Calculated properties

La2MgPd2 (P4/mbm), (100) surface by r²SCAN => workfunction 3.22 eV
La₂RuTl (P4/mmm), (110)-oriented surface by r²SCAN+rVV10 => workfunction 2.80 eV
LiMgPtSn (F4̄3m), (110)-oriented surface by r²SCAN => workfunction 3.30 eV
B2 CoBe, (110)-oriented surface, spin-unpolarized by PBE => workfunction 5.01 eV
Er₅Pt₄ (R3̄m), (101̄7)-oriented surface by r²SCAN => workfunction 3.17 eV
RaNiSi (C2/m), (110) surface, no spin by r²SCAN => workfunction 1.82 eV
Zr₂SnC MAX phase (P6₃/mmc), (101̄2)-oriented surface by r²SCAN+rVV10 => workfunction 3.42 eV
SrSc₄Si₄ (Pmmn), (001)-oriented surface by r²SCAN => workfunction 2.46 eV
NaPt3O4 (Pm-3n), (110) surface by r²SCAN+rVV10 => workfunction 4.75 eV
Li2Pd (P6/mmm), (11-21) surface by r²SCAN => workfunction 3.15 eV
Ca₄Cu₂ZnSi₃ (P2₁/m), (100)-oriented surface by r²SCAN => workfunction 2.39 eV
KRh₂B₂H (P4/mmm), (001)-oriented surface by r²SCAN => workfunction 0.80 eV
CaRh₂P₂ (I4/mmm), (103)-oriented surface by r²SCAN => workfunction 3.66 eV
Th₂S₃ (Pnma), (100)-oriented surface by PBE => workfunction 3.38 eV
KAlSi (P4/nmm), (001) surface by PBE => workfunction 1.60 eV
Po (Pm3̄m), (211)-oriented surface by r²SCAN+rVV10 => workfunction 4.55 eV
NbPt₂ (Immm), (001)-oriented surface by PBE => workfunction 5.20 eV
tetragonal WSi₂ (I4/mmm), (103)-oriented surface by PBE => workfunction 4.52 eV; vs measured: WSi2 (I4/mmm): work function 4.7 eV (approximate mid-value of reported values)
CeZr₃ (Pm3̄m), (110)-oriented surface by PBE => workfunction 2.83 eV
TlHf₂ZrS₆ (C2/m), (001)-oriented surface by r²SCAN => workfunction 3.40 eV
WMnB (Pnma), (103) surface by r²SCAN => workfunction 4.41 eV
LaPtSi₃ (I4mm), (100)-oriented surface by r²SCAN => workfunction 3.88 eV
ZrAlSb (P4/nmm), (001)-oriented surface by r²SCAN => workfunction 4.18 eV
L1₀-ordered AgAu, (201)-oriented surface by r²SCAN => workfunction 4.59 eV